Simulation summary

hybrid DFT (HSE06) predicts that a (0001) slab of Mg4Rh2Ag3 in P-3m1 (8.4 Å film) has a density of electronic states g(E) within roughly 0.2 eV on either side of the Fermi level of 0.267 states/eV per atom.